DFT results

When a neutral missing Fe atom (7-fold site) in ScMo$_{2}$Fe$_{9}$ in R-3m (36-site supercell) is calculated with DFT-r2SCAN (remark: doubtful), the D(E) averaged from about 0.4 eV below to about 0.4 eV above E$_{F}$ is 0.805 states/eV per atom, the spin polarization near the Fermi level is -3.40 % and the largest on-site spin moment is 2.460 μB.
When Ba$_{2}$Pd$_{4}$AuGe$_{3}$ in P-4m2 is calculated with DFT-r2SCAN, the D(E) averaged from about 0.4 eV below to about 0.4 eV above E$_{F}$ is 0.513 states/eV per atom.
When a substitutional S impurity at the P site in La$_{3}$Rh$_{9}$P$_{2}$ in P-3m1 (1/4 substitution) is calculated with r2SCAN+SOC, the D(E) averaged from about 0.4 eV below to about 0.4 eV above E$_{F}$ is 0.572 states/eV per atom.
We ran PBEsol+U on corundum-type titanium sesquioxide and found that its D(E) averaged from about 0.4 eV below to about 0.4 eV above E$_{F}$ is 0.307 states/eV per atom.
When a neutral missing Ag atom (next to 9 Ag and 3 Au) in Au$_{3}$Ag$_{7}$Al in P3 (33-site supercell) is calculated with TM, the D(E) averaged from about 0.4 eV below to about 0.4 eV above E$_{F}$ is 0.292 states/eV per atom.
When a substitutional Zr impurity at the La site in La$_{3}$HfSb$_{5}$ in P6$_{3}$/mcm (1/12 substitution) is calculated with DFT-r2SCAN (remark: doubtful: the average over energy may be far from the value at the Fermi level itself, and can even change the other way), the D(E) averaged from about 0.4 eV below to about 0.4 eV above E$_{F}$ is 0.286 states/eV per atom.
When ordered Sr$_{0.5}$Ca$_{0.5}$RuO$_{3}$ in Amm2 is calculated with MS-PBEl, the D(E) averaged from about 0.4 eV below to about 0.4 eV above E$_{F}$ is 0.606 states/eV per atom.
When substitutional Sb in bcc niobium metal (1/54 substitution) is calculated with DFT-PBEsol, the D(E) averaged from about 0.4 eV below to about 0.4 eV above E$_{F}$ is 1.280 states/eV per atom.
We ran r2SCAN-L on Mg$_{3}$Hf$_{2}$TiPd$_{6}$ in Cmmm and found that its D(E) averaged from about 0.4 eV below to about 0.4 eV above E$_{F}$ is 0.730 states/eV per atom.
We ran DFT-r2SCAN on a substitutional Cd impurity at the Al site in ScAu$_{2}$Al in Fm-3m (1/8 substitution) and found that its D(E) averaged from about 0.4 eV below to about 0.4 eV above E$_{F}$ is 0.415 states/eV per atom.
When a neutral Zr vacancy in Zr2AuAg in P4/mmm (32-atom cell) is calculated with DFT-PBEsol, the D(E) averaged from about 0.4 eV below to about 0.4 eV above E$_{F}$ is 1.006 states/eV per atom.
We ran DFT-PBEsol on a substitutional Fe impurity at the Cu site in ZrNiCuAl in F-43m (1/8 substitution) and found that its D(E) averaged from about 0.4 eV below to about 0.4 eV above E$_{F}$ is 0.490 states/eV per atom and its spin polarization near the Fermi level is 1.42 %.
When a neutral C-on-Si antisite (site 5 of 5) in Si5C3 in P3m1 (32-atom cell) is calculated with HSEsol, the D(E) averaged from about 0.4 eV below to about 0.4 eV above E$_{F}$ is 0.099 states/eV per atom.
We ran HSE03 on a substitutional Au impurity at the Pd site (8-fold site) in BaPd$_{3}$Ga$_{4}$ in P4/mmm (8.33% Au-doped) and found that its D(E) averaged from about 0.4 eV below to about 0.4 eV above E$_{F}$ is 0.386 states/eV per atom.
When In substituting for Ga (site 3 of 3) in Ba2MgGa4Al3 in C222 (1 in 12) is calculated with DFT-PBEsol, the D(E) averaged from about 0.4 eV below to about 0.4 eV above E$_{F}$ is 0.310 states/eV per atom.
When neutral Y on the Au site in YRhAu$_{2}$ in I4/mmm (36-site supercell) is calculated with N12, the D(E) averaged from about 0.4 eV below to about 0.4 eV above E$_{F}$ is 0.366 states/eV per atom.
We ran DFT-HSE06 on a substitutional vanadium impurity at the Ti site in Ti$_{2}$CAs in R-3m (1/14 substitution) and found that its D(E) averaged from about 0.4 eV below to about 0.4 eV above E$_{F}$ is 0.427 states/eV per atom.
When a substitutional Hf impurity at the Nb site in NbRhCu$_{4}$ in F-43m (1/4 substitution) is calculated with DFT-PBEsol, the D(E) averaged from about 0.4 eV below to about 0.4 eV above E$_{F}$ is 0.450 states/eV per atom.
When Co2Ga2Ge in P-3m1 is calculated with DFT-r2SCAN, the D(E) averaged from about 0.4 eV below to about 0.4 eV above E$_{F}$ is 0.613 states/eV per atom.
We ran DFT-PBEsol on a neutral missing Au atom in Nb$_{6}$NiAu in Pm-3 (32-site supercell) and found that its D(E) averaged from about 0.4 eV below to about 0.4 eV above E$_{F}$ is 1.157 states/eV per atom.
When Sr$_{2}$Ag$_{3}$ZnAl$_{4}$ in C222 is calculated with r2SCAN+SOC, the D(E) averaged from about 0.4 eV below to about 0.4 eV above E$_{F}$ is 0.434 states/eV per atom.
We ran r2SCAN+D3(BJ) on Au$_{3}$Cu$_{5}$Sn$_{8}$ in P-3m1 and found that its D(E) averaged from about 0.4 eV below to about 0.4 eV above E$_{F}$ is 0.324 states/eV per atom.
We ran DFT-PBEsol on Zr$_{4}$MnRh$_{3}$ in P4/mmm and found that its D(E) averaged from about 0.4 eV below to about 0.4 eV above E$_{F}$ is 0.776 states/eV per atom.
When a neutral missing N atom in rock salt zirconium mononitride (32-site supercell) is calculated with DFT-r2SCAN, the D(E) averaged from about 0.4 eV below to about 0.4 eV above E$_{F}$ is 0.348 states/eV per atom.
We ran HISS on a substitutional Li impurity at the Cu site in NbRh$_{2}$Cu in P4/mmm (1/8 substitution) and found that its D(E) averaged from about 0.4 eV below to about 0.4 eV above E$_{F}$ is 0.174 states/eV per atom.
When RuNi$_{5}$ in Pmmn is calculated with DFT-PBEsol, the D(E) averaged from about 0.4 eV below to about 0.4 eV above E$_{F}$ is 1.619 states/eV per atom, the spin polarization near the Fermi level is -12.29 % and the largest on-site spin moment is 0.586 μB.
We ran DFT-HSE06 on a substitutional Sr impurity at the Sc site in AlB2-type scandium diboride (12.5% Sr-doped) and found that its D(E) averaged from about 0.4 eV below to about 0.4 eV above E$_{F}$ is 0.224 states/eV per atom.
We ran DFT-PBEsol on MnFe$_{9}$CoPt in P4mm and found that its D(E) averaged from about 0.4 eV below to about 0.4 eV above E$_{F}$ is 1.014 states/eV per atom, its spin polarization near the Fermi level is 4.78 % and its largest on-site spin moment is 2.679 μB.
When Cu$_{4}$Zn$_{3}$ in C2/m is calculated with DFT-HSE06, the D(E) averaged from about 0.4 eV below to about 0.4 eV above E$_{F}$ is 0.215 states/eV per atom.
We ran r2SCAN+SOC on neutral Mo on the Ru site (next to 6 Ru, 4 Ta and 4 W) in Ta$_{2}$W$_{2}$MoRu$_{5}$ in P2/m (30-site supercell) and found that its D(E) averaged from about 0.4 eV below to about 0.4 eV above E$_{F}$ is 0.459 states/eV per atom.
We ran DFT (LDA) on neutral vanadium on the Al site in VCuAl in I4mm (27-site supercell) and found that its D(E) averaged from about 0.4 eV below to about 0.4 eV above E$_{F}$ is 0.650 states/eV per atom.
We ran DFT-HSE06 on a neutral missing Ta atom (site 1 of 3) in Ta$_{4}$NbV$_{3}$C$_{8}$ in Pmm2 (32-site supercell) and found that its D(E) averaged from about 0.4 eV below to about 0.4 eV above E$_{F}$ is 0.265 states/eV per atom.